First-principles data

TiTe2(0001) contact to CaTe(100) | r²SCAN+rVV10 with HSE06 band edges (remark: this method failed a lab check: a barrier's change between two metals on one substrate) | n-type barrier height: 2.02 eV | p-type barrier height: 0.00321 eV
Fd-3m HfMo2(100) on Cmc21 SrBi2Ta2O9(100) | r²SCAN+rVV10 with HSE06 band edges (remark: this method failed a lab check: a barrier's change between two metals on one substrate) | n-type barrier height: 0.741 eV | p-type barrier height: 2.99 eV
Au(111) contact to hexagonal CdSe(0001)A | r²SCAN+rVV10 with HSE06 band edges (remark: this method failed a lab check: a barrier's change between two metals on one substrate) | n-type barrier height: 0.521 eV | p-type barrier height: 0.937 eV; vs experimental value: Au on CdSe: Schottky barrier for electrons 0.49 eV (300 K, vacuum cleaved, photoresponse)
monolayer GaS on Tl(0001) | r²SCAN+rVV10 with HSE06 band edges (remark: this method failed a lab check: a barrier's change between two contacts, against spectra) | n-type barrier height: 0.314 eV | p-type barrier height: 2.96 eV
HgIn(10-14) contact to CuGaTe2(103) | r²SCAN+rVV10 with HSE06 band edges (remark: this method failed a lab check: a barrier's change between two metals on one substrate) | n-type barrier height: 0.843 eV | p-type barrier height: 0.357 eV
Ti(0001) contact to AlSb(100), lattice match 4 | r²SCAN+rVV10 with HSE06 band edges (remark: this method failed a lab check: a barrier's change between two metals on one substrate) | n-type barrier height: 0.933 eV | p-type barrier height: 0.621 eV; vs experimental value: Ti on AlSb: Schottky barrier for holes 0.53 eV (p-type)
Ca–Ge(111) interface | r²SCAN with HSE06 band edges | n-type barrier height: 0.632 eV | p-type barrier height: 0.0207 eV
Ti2O(10-10) contact to BaSnO3(100) | r²SCAN+rVV10 with HSE06 band edges (remark: this method failed a lab check: a barrier's change between two metals on one substrate) | n-type barrier height: -0.329 eV | p-type barrier height: 2.91 eV
YGe–Ge(001) interface | r²SCAN with HSE06 band edges | n-type barrier height: 0.512 eV | p-type barrier height: 0.140 eV
Cu(111) contact to WSe2(0001) | r²SCAN+rVV10 with HSE06 band edges (remark: this method failed a lab check: a barrier's change between two metals on one substrate) | n-type barrier height: 0.495 eV | p-type barrier height: 0.920 eV
a-Ti0.5Y0.5O1.07N0.46 on a 4H-SiC substrate | r²SCAN with hybrid band edges (remark: a learned potential made the glass; this method failed a lab check: barrier for electrons) | electron injection barrier: -0.449 eV
Cu–CdS(10-10) interface | r²SCAN with HSE06 band edges (remark: this method failed a lab check: a barrier's change between two contacts on one III–V crystal; this method failed a lab check: a barrier's change between two nitrides or other such compounds on Si or Ge) | n-type barrier height: 0.192 eV | p-type barrier height: 1.97 eV; vs experimental value: Cu on CdS: Schottky barrier for electrons 0.5 eV (typical value)